First-principles data

C-covered Ru(101̄1) surface (atomic C adlayer), slab cell with a surface area of 0.93 nm² by r2SCAN+rVV10//rev-vdW-DF2 (remark: lies above a mixture of thinner and denser layers in rev-vdW-DF2) -> E_f per adsorbate at 9.7 nm⁻² (average, referenced to CH₄(g) and H₂(g)) 1.55 eV
an adlayer of OH on Si-terminated HfSi(210) (axes b < c < a), 1.07 nm² cell by r2SCAN+rVV10//rev-vdW-DF2 (remark: not checked against measurements; the surface itself rearranges; at best metastable in rev-vdW-DF2) -> E_f per adsorbate at 13.1 nm⁻² (average, referenced to H₂O(g) and H₂(g)) -1.01 eV, E_f per adsorbate at 15.0 nm⁻² (average, referenced to H₂O(g) and H₂(g)) -1.00 eV
adlayer of CN on Si-terminated PtSi(011) (axes b < a < c), slab cell with a surface area of 1.58 nm² by RPBE//rev-vdW-DF2 (remark: not checked against measurements; the surface itself rearranges; at best metastable in rev-vdW-DF2; a forced packing, past saturation; may be far too high, as forms that rebuild the surface were set aside) -> ΔE_f per adsorbate at θ = 11.4 nm⁻² (ref. CH₄(g), NH₃(g), H₂(g)) 3.80 eV
adlayer of TaCp on N-terminated ε-TaN(10-11), slab cell with a surface area of 1.96 nm² by RPBE//rev-vdW-DF2 (remark: not checked against measurements; a forced packing, past saturation) -> ΔE_f per adsorbate at 4.6 nm^-2 vs. Ta(s), CH₄(g), H₂(g), mean 6.56 eV, ΔE_f per adsorbate at 5.1 nm^-2 vs. Ta(s), CH₄(g), H₂(g), mean 7.04 eV